Computed values

formula  space group  case  theory  density of states N(E) averaged over approximately EF ± 0.4 eV [states/eV per atom]
PtCu2Zn3  P-3m1  Hg substituting for Zn (next to 7 Cu, 1 Pt and 6 Zn), 1 in 18  DFT (PBEsol)  0.290